Simulation summary

Calculations on the Σ3 (110) twist grain boundary in fcc Cu with GGA-PBEsol (remark: the same calculation in r2SCAN missed its lab check; a lower structure may exist) yield a grain boundary energy per unit area of 0.820 J/m². Calculations on the Σ89 (13 3 0)[001] symmetric tilt grain boundary in bcc Mo with r²SCAN (remark: this method missed its lab check) yield a grain boundary energy per unit area of 2.102 J/m² and a GB excess volume per unit area of 0.24 angstrom. With RPBE, we obtain for the Σ19 (331)[1-10] symmetric tilt grain boundary in fcc Rh (remark: the same calculation in r2SCAN missed its lab check) a grain boundary energy per unit area of 1.167 J/m². Calculations on the Σ21 (541)[-111] symmetric tilt grain boundary in rock-salt TiN with r²SCAN (remark: not checked against measurements) yield a grain boundary energy per unit area of 2.400 J/m² and a GB excess volume per unit area of 0.48 angstrom. With r²SCAN, we obtain for the asymmetric 54° grain boundary (-10 -3 -1)/(9 4 -3) in θ-CuAl2 (remark: not checked against measurements) a grain boundary energy per unit area of 0.56 J/m². With GGA-PBEsol, we obtain for the Σ11 (332)[1-10] symmetric tilt grain boundary in rock-salt TaC (remark: not checked against measurements; a lower structure may exist) a grain boundary energy per unit area of 2.020 J/m². Calculations on the (312) twin boundary of C11b-WSi2 with RPBE (remark: not checked against measurements) yield a grain boundary energy per unit area of 1.877 J/m². Calculations on the Σ31 (651)[-111] symmetric tilt grain boundary in fcc Al with r²SCAN (remark: this method missed its lab check) yield a grain boundary energy per unit area of 0.545 J/m² and an excess volume per area, ΔV/A of 0.33 angstrom. With GGA-PBEsol, we obtain for the Σ17 (334)/[1-10] symmetric tilt GB in a bcc Ta bicrystal (remark: the same calculation in r2SCAN missed its lab check; a lower structure may exist; may depend on the cell's size) a grain boundary energy per unit area of 1.426 J/m². With GGA-PBEsol, we obtain for the asymmetric 44.4° grain boundary (1 -11 5)/(-1 -1 1) (Σ21) in CsCl-type IrAl (remark: not checked against measurements) a grain boundary energy per unit area of 1.5 J/m². Calculations on the Σ37 (610)[001] symmetric tilt grain boundary in fcc Au with RPBE (remark: the same calculation in r2SCAN missed its lab check; a lower structure may exist) yield a grain boundary energy per unit area of 0.312 J/m². With RPBE, we obtain for the (11-24)[1-100] symmetric tilt grain boundary in hcp Os (remark: the same calculation in r2SCAN missed its lab check) a grain boundary energy per unit area of 2.238 J/m². With RPBE, we obtain for the asymmetric 59° grain boundary (-9 3 4)/(7 -1 -16) in C11b MoSi2 (remark: not checked against measurements) a grain boundary energy per unit area of 2.1 J/m². With RPBE, we obtain for the Σ29 (520)[001] symmetric tilt grain boundary in CsCl-type RhAl (remark: not checked against measurements) a grain boundary energy per unit area of 1.398 J/m². With RPBE, we obtain for the asymmetric Σ9 [1-10] tilt boundary in face-centred cubic iridium with boundary plane (771) in one grain and (-5-57) in the other (remark: the same calculation in r2SCAN missed its lab check; may depend on the cell's size) a grain boundary energy per unit area of 1.314 J/m². Calculations on the (32-54) twin boundary in WC-type MoP with r²SCAN (remark: not checked against measurements) yield a grain boundary energy per unit area of 1.841 J/m² and a GB excess volume per unit area of 0.29 angstrom. Calculations on the Σ55 (756)[11-2] symmetric tilt grain boundary in bcc W with RPBE (remark: the same calculation in r2SCAN missed its lab check) yield a grain boundary energy per unit area of 2.435 J/m². With r²SCAN, we obtain for the Σ7 (321)[-111] symmetric tilt grain boundary in fluorite NiSi2 (remark: not checked against measurements) a grain boundary energy per unit area of 0.98 J/m² and an excess volume per area, ΔV/A of 0.40 angstrom. Calculations on the 66-degree asymmetric boundary joining the (3 -2 5) and (-4 -1 5) faces of two MnP-type NiSi grains with RPBE (remark: not checked against measurements; a lower structure may exist; may depend on the cell's size) yield a grain boundary energy per unit area of 0.95 J/m². With r²SCAN, we obtain for the (310) twin boundary in m-HfO2 (remark: not checked against measurements; a lower structure may exist) a grain boundary energy per unit area of 1.722 J/m² and a GB excess volume per unit area of 0.41 angstrom. With r²SCAN, we obtain for the Σ13 (431)[-111] symmetric tilt grain boundary in bcc Nb (remark: this method missed its lab check) a grain boundary energy per unit area of 1.034 J/m² and an excess volume per area, ΔV/A of 0.09 angstrom. Calculations on the Σ5 (210)[001] symmetric tilt grain boundary in fluorite CoSi2 with r²SCAN (remark: not checked against measurements; a lower structure may exist) yield a grain boundary energy per unit area of 0.944 J/m² and an excess volume per area, ΔV/A of -0.14 angstrom. With GGA-PBEsol, we obtain for the Σ75 (7-51)[11-2] symmetric tilt grain boundary in rock-salt ZrN (remark: not checked against measurements) a grain boundary energy per unit area of 2.410 J/m². With r²SCAN, we obtain for the Σ19 (331)[1-10] symmetric tilt grain boundary in fcc Ag (remark: this method missed its lab check) a grain boundary energy per unit area of 0.492 J/m² and an excess volume per area, ΔV/A of 0.28 angstrom.